DFT results

Task: estimate the HSE06 result for Ni2SeTe2 in No. 2 (remark: doubtful: it includes the strain energy of another functional's geometry).
Answer: formation energy -0.16 eV per atom

Task: estimate the WC result for In4GaAs5 in No. 82 (remark: doubtful: it includes the strain energy of another functional's geometry).
Answer: formation energy -0.24 eV per atom